DFT results

crystal & case & theory & remark & average bond length for the stretching mode [Å] & Cartesian harmonic force constant k coupling the two atoms along their bond [eV/Å²] & participation of the named motion in the band [%] \\
\hline
OH-terminated α-cristobalite SiO$_{2}$(101) with 4.9 single Si-OH groups per nm² & band of the Si-O stretch of OH bonded to Si (mixed with the motion of the slab's own bonds; 3 modes per cell) at the reacting site after the step O-H* + SiMe3(NMe2) → O-SiMe3* + HNMe2, 1.6 nm² cell & r2SCAN+rVV10 & the product may have lower forms & 1.624 & 27.5 & 63 \\